First-principles data

Task: estimate the HSE06 ΔSCF on r2SCAN geometries result for Ag on Hf's site in monoclinic HfO2 (P21/c) (charge -3, atom: O with 2 Hf at 1.94 to 2.02 Å and 1 Ag at 2.25 Å, 2.3 Å from the defect) (remark: such values missed their lab check).
Answer: O 1s BE shift referenced to the same crystallographic site in the pristine host -1.40 eV and ΔE_B(O 1s) relative to the perfect-crystal O site average -1.66 eV